Simulation summary

G0W0@r²SCAN (with r²SCAN's spin-orbit coupling added) run on rhombohedral Tl2BaSe2 (space group R-3m) finished: calculated smallest direct gap from G0W0 with spin-orbit coupling = 2.26 eV, calculated Eg,dir − Eg (G0W0+SOC) = 0.00 eV